In$_4$ZnCa$_5$(110) slab (P4/mmm), 8.0 Å thick film / r²SCAN (remark: doubtful: the cells may differ in a second way, such as a distortion that only some of them made, so their differences needn't come from the stated change) / mean distance to the nearest neighbour 3.243 Å / distance between the film's outermost nuclei 5.668 Å
CaPdAl6 (P4/mmm), Cu substituting for Pd, 1 in 4 / HSE06 (remark: doubtful: it includes the strain energy of another functional's geometry) / substitution energy 1.90 eV
Sc$_2$La$_3$Ge$_3$ (P6$_3$/mcm), Hf$_{\mathrm{Sc}}$ defect, 1 out of 8 / MS-B86bl (remark: doubtful: it includes the strain energy of another functional's geometry) / substitution energy 0.77 eV
TiHfSi$_2$O$_8$ (C222), neutral V$_{\mathrm{Hf}}$ defect, 48-atom supercell / DSH / computed gap between filled and empty levels 3.318 eV / net spin moment of the cell 4 μB / largest spin moment on one atom 1.539 μB